DFT-r2SCAN run on CoHfIn (P-62m, No. 189) finished: Fermi-level density of states = 0.69 per eV per atom
r2SCAN+rVV10 run on Cs2RbAg2Br7 (I4/mmm) finished: Fermi-level density of states = 0.18 per eV per atom
DFT-r2SCAN run on CaRhSn (P4/nmm, No. 129) finished: Fermi-level density of states = 0.59 per eV per atom
DFT-r2SCAN run on AsSbU (P4/nmm, No. 129) finished: Fermi-level density of states = 0.29 per eV per atom